silicon (111) surface with one CH3 bonded to every outermost atom, N atom (in N2O; bonded to N and O) of reacted N2O (turned into CH3N2O (with CH3 from the slab, on Si)), surface coverage 0.87 nm⁻²; r2SCAN ΔSCF on r2SCAN+rVV10 geometries (remark: not checked against measurements; other products may be lower); initial-state part of the N 1s shift (relative to N bonded to N and O in gaseous N2O) -3.37 eV
monoclinic HfO2 (P21/c), Y on Hf's site next to interstitial Li, charge -1, spin 1/2, about C1 symmetry; HSE06 (remark: this charge is never the stable one); net spin on all the Hf atoms 0.63 electrons; net spin on all the Li atoms 0.01 electrons; net spin on all the O atoms 0.37 electrons; net spin on all the Y atoms 0.00 electrons
α-cristobalite SiO2(101) slab with 4.9 single Si–OH groups per square nanometer of surface, reaction O-BCl2* + H2O2 → O-BCl(OOH)* + HCl (co-reactant's ligand exchange; following O-H* + BCl3 → O-BCl2* + HCl; the grafted B is bonded to one O of the surface), A_cell = 1.63 nm²; rev-vdW-DF2//r2SCAN+rVV10 (remark: r2SCAN+rVV10 missed its lab check on barriers); activation barrier (from the adsorbed state) 0.28 eV; transition-state energy (relative to the separated reactants) -0.52 eV; reverse barrier (from the adsorbed products) 0.40 eV; overall barrier (largest rise from any state to a later one, desorption included) 0.49 eV
β-Si3N4(0001) with 6.0 NH2 and 6.0 NH per nm², band of the rock of NH2 bonded to Hf and Si (mixed with the twist of NH2 bonded to Hf and Si; one mode per cell) at the reacting site after the step N-H* + HfI4 → N-HfI3* + HI, 1.5 nm² cell; PBEsol (remark: not checked against measurements; the product may have lower forms; less sure, as it couples to atoms that were held); infrared intensity (per cell, field normal to the surface) 10 km/mol
initially clean GaAs(110) surface with Cl added to a coverage of 1.5 × 10¹⁴ cm⁻², recoil ejection of AsCl from the surface, recoil group: whole AsCl, direction: outward normal, As-Ga bonds to surface: 3, depth of group's As below highest atom: 1.99 Å, cell: 1.35 nm², temperature: 0 K; r2SCAN molecular dynamics (remark: not checked against measurements); outward kinetic energy left to the AsCl once it has escaped (estimated after a recoil of 6.19 eV) 0.14 eV; outward kinetic energy left to the AsCl once it has escaped (estimated after a recoil of 6.774 eV) 0.97 eV
α-aluminum(III) oxide, fluorine replacing oxygen (F_O), total magnetization (μB): 0 for q = +1, 1 for q = 0; HSE06 (remark: one charge is never the lowest (negative U)); transition level above valence band (+1/0) 8.05 eV; transition level below conduction band (+1/0) 0.06 eV
amorphous indium zinc oxide with an atomic In:Zn ratio of 1:2, In atom (bonded to 6 O; 2.59 Å from the defect) at an O vacancy holding two H (charge +2; as one H on metal and a hydroxyl; the missing O was bonded to 2 In and 2 Zn; nearest metals Zn at 1.9 Å, In at 2.4 Å, Zn at 2.7 Å, In at 2.7 Å and Zn at 3.1 Å); r2SCAN (remark: not checked against measurements; a learned potential made the glass; without the cell's charged background, about 0.2 eV higher per unit of positive charge; with the core hole its sign may differ); initial-state In 1s binding-energy shift (relative to its element's mean in the defect-free film) 0.08 eV; initial-state In 1s binding-energy shift (relative to the same atom without the defect) 0.21 eV
(2×2) reconstruction of clean GaAs(111)B, neutral Se atom on As's site, in-plane supercell area 1.66 nm²; RPBE//r2SCAN+rVV10 (remark: r2SCAN+rVV10 missed its lab check; includes a rearrangement of the surface); segregation energy from the fifth atomic layer to the top atomic layer (a site that bears an adatom) (negative if favourable) -0.33 eV
(Mg, Si)-codoped w-GaN with Mg on 8.33% and Si on 8.33% of cation sites, film orientation (0001), 0% biaxial strain, single quasi-random Ga40Mg4Si4N48 supercell, lowest unconstrained path located for switching 48 formula units; HSE06 on r2SCAN+rVV10 geometries (remark: not checked against measurements); switching barrier 99.5 meV per formula unit
amorphous Ga-Zn oxide (Ga:Zn = 5:1), 11 O atoms (those within 4 Å of the defect) at an O vacancy (charge +2; the missing O was bonded to 3 Ga; nearest metals Ga at 2.2 Å, Ga at 2.4 Å, Ga at 2.5 Å, Ga at 2.5 Å and Ga at 2.8 Å); r2SCAN (remark: not checked against measurements; a learned potential made the glass; includes a lasting rearrangement of the glass; without the cell's charged background, about 0.2 eV higher per unit of positive charge); mean initial-state O 1s binding-energy shift (relative to the same atoms without the defect) -0.07 eV
fluorine adatom on rhenium (0001); PBEsol (remark: the same calculation in r2SCAN+rVV10 missed its lab check on barriers); hopping diffusion barrier in the easiest direction 0.229 eV
amorphous indium gallium oxide with an atomic In:Ga ratio of 3:1, O atom (bonded to 4 In; 3.80 Å from the defect) at interstitial H (charge +1; as a hydroxyl; nearest metals In at 2.4 Å, In at 2.6 Å, In at 2.6 Å, In at 2.8 Å and In at 2.9 Å); r2SCAN (remark: such values missed their lab check; a learned potential made the glass); quadrupole coupling C_Q of ¹⁷O 1.70 MHz; field-gradient asymmetry η 0.89
the reaction Zn(C2H5)2* → Zn(C2H5)* + C2H5* on Ru(0001) precovered with 9.8 O per nm², 1.02 nm² cell; harmonic transition-state theory on RPBE//rev-vdW-DF2 (remark: it may split as it lands; may be too fast, as any rise to the separated fragments isn't counted; the reactant is unbound in this method, so this means little); log10 of the forward rate constant in s⁻¹ (200 °C) 11.7; log10 of the forward rate constant in s⁻¹ (300 °C) 12.0; log10 of the forward rate constant in s⁻¹ (400 °C) 12.1
interstitial O near the interface of amorphous HfO2 on amorphous In3GaZn2O8, 0.8 Å into the amorphous HfO2 from interface 2, bonded to 3 Hf + 1 Zn at charge 0, bonded to 3 Hf + 1 Zn at charge -2; TASK (remark: one site in one model; shallow levels aren't counted); stable charge with the Fermi level at the VBM of amorphous In3GaZn2O8 0.00 e; stable charge with the Fermi level at the CBM of amorphous In3GaZn2O8 -2 e
adsorbed Al(acac)(CH3)2 on copper (111), acac: acetylacetonate; r2SCAN+rVV10//rev-vdW-DF2 (remark: the same calculation in rev-vdW-DF2 missed its lab check on binding energies); harmonic free energy of adsorption at 10 Pa (200 °C) 0.34 eV; harmonic free energy of adsorption at 10 Pa (300 °C) 0.60 eV; harmonic free energy of adsorption at 10 Pa (400 °C) 0.85 eV
substitutional B on the C site with added H near the SiO2/4H-SiC{0001} interface, distance from interface 1 1.3 Å, within 4H-SiC, (0001) Si-face in contact with SiO2; HSE06 (remark: one site in one model; its depth differs with its charge; not checked against measurements); passivation reaction energy (negative if exothermic) exchanging atoms with H2 molecules (Fermi level at mid-gap of 4H-SiC) -0.11 eV
gaseous Mg(NH2)(NEt2), name: amido(diethylamido)magnesium; G0W0@ωB97X-D3(BJ)//ωB97X-D3(BJ) (remark: not checked against measurements); binding energy of occupied level 8 (counted from the highest, with levels of like energy grouped) 13.2 eV; binding energy of occupied level 9 (counted from the highest, with levels of like energy grouped) 13.9 eV; binding energy of occupied level 10 (counted from the highest, with levels of like energy grouped) 14.5 eV; binding energy of occupied level 11 (counted from the highest, with levels of like energy grouped) 15.1 eV; binding energy of occupied level 12 (counted from the highest, with levels of like energy grouped) 15.2 eV; binding energy of occupied level 13 (counted from the highest, with levels of like energy grouped) 15.7 eV
Si44O66 model of amorphous SiOₓ with x = 1.5, reaction Si-Si + H2 → Si-H + H-Si of one molecule with one Si-Si bond, for cleavage of one 2.36 Å bond chosen for its low TS energy, with attack on Si bound to 2 O and 2 Si, the leaving-group Si joined to 2 O and 2 Si at 97°, 115° and 117° to the cleaved bond; rev-vdW-DF2 on r2SCAN+rVV10 geometries (remark: not checked against measurements; the glass is a bond-switching model); energy of the molecule beside the bond before it reacts (relative to the free gas and the empty glass) 0.38 eV
free-standing (-111) slab of monoclinic (P21/c) Hf0.5Zr0.5O2 with 6 cation layers, Hf and Zr in alternate planes, with 2 H2O taken up on each face, doped with 1 La for Hf and 1 interstitial H per 44 Å² cell, dopants in the outermost cation layer at the face with the higher vacuum level before doping; one-shot HSE06 on r2SCAN+rVV10 orbitals and geometries (remark: not checked against measurements; sensitive to the arrangement of H; the k-mesh can miss a band edge); ionisation energy (face with the higher vacuum level before doping) 7.11 eV; ionisation energy (face with the lower vacuum level before doping) 7.29 eV; electron affinity (face with the higher vacuum level before doping) 1.60 eV; electron affinity (face with the lower vacuum level before doping) 1.78 eV; computed band gap (counting any surface states) 5.51 eV
C at the coincidence interface of Cu(111) with two sheets of 2H-MoS2, solute coverage 1 atom per 1.04 nm², 19:12 coincidence cell, 6.6° rotation, MoS2 strained -0.2% and -0.2%; RPBE+D4 (remark: the same calculation in r2SCAN missed its lab check; an idealized interface, with no sites tried inside the MoS2); Rice-Wang change in the work of separation per solute atom (negative if embrittling) (solute on the Cu fracture surface) -0.11 eV
ordered In0.25Al0.75As (P-43m), nitrogen replacing arsenic (N_As), atomically ordered alloy; HSE06; distance from the N atom to its nearest neighbour, Al (charge 0) 1.98 Å; displacement of the N atom from the lattice site (charge 0) 0.06 Å; distance from the N atom to its nearest neighbour, Al (charge -2) 1.86 Å; displacement of the N atom from the lattice site (charge -2) 0.58 Å
RhH(CO)4* + H* → Rh(CO)4* + H2* on Rh(111) predosed to 9.9 H per nm², slab cell with a surface area of 1.01 nm²; harmonic transition-state theory on optB88-vdW//rev-vdW-DF2 (remark: the same calculation in rev-vdW-DF2 missed its lab check on clean surfaces' barriers; an adsorbed state may be short-lived; it may split as it lands; the path may rise further; only an estimate, as no saddle converged; may be too fast, as any rise to the separated fragments isn't counted); log10 of the forward rate constant in s⁻¹ (200 °C, per site at unit coverages) 7.7; log10 of the forward rate constant in s⁻¹ (300 °C, per site at unit coverages) 8.8; log10 of the forward rate constant in s⁻¹ (400 °C, per site at unit coverages) 9.6
SiHCl3 adsorbed on CsCl-type RuSi(110), Ru/Si termination, F precoverage 12.3 nm⁻², slab cell with a surface area of 0.97 nm²; optB88-vdW//rev-vdW-DF2 (remark: the same calculation in rev-vdW-DF2 missed its lab check on clean surfaces; the surface itself rearranges; the layer rearranges into a lower form than its reference; may include a further rebuilding of the surface); adsorption energy (negative if bound) -0.59 eV
zincblende cadmium(II) telluride (F-43m), chromium replacing cadmium (Cr_Cd), total magnetization (μB): 4 for q = 0, 5 for q = -1; DD-r2SCAN (remark: such values missed their lab check); relaxation energy (charge 0, from the geometry of charge -1) 0.16 eV; Huang Rhys factor (charge 0, from the geometry of charge -1) 19; effective phonon energy (charge 0, along the 0/-1 configuration coordinate) 7 meV; relaxation energy (charge -1, from the geometry of charge 0) 0.18 eV; Huang Rhys factor (charge -1, from the geometry of charge 0) 21; effective phonon energy (charge -1, along the 0/-1 configuration coordinate) 7 meV